Simulation summary

formula & space group & case & theory & density of states within about 0.2 eV of the Fermi energy [states/eV per atom] \\
\hline
Ag$_3$Cu intermetallic & R-3m, rhombohedral & (11-20) surface, 12.7 Å thick film & r²SCAN+SOC & 0.298 \\